Simulation summary

Formula, Case, Theory, Remark, Isotropic ¹¹⁹Sn hyperfine coupling constant A_iso [MHz], A_dip(¹¹⁹Sn) (A∥ = A_iso + 2A_dip) [MHz]
tetragonal rutile SnO2, "vacancy–Zn defect pair (Vac_O–Zn_Sn), charge +1, spin 1/2, about Cs symmetry, nucleus: Sn with 6 O at 2.01 to 2.08 Å, 4.72 Å from the atom with the most spin", r2SCAN on HSE06 geometries, the isotropic part lacks core polarization, 18.9, 0.37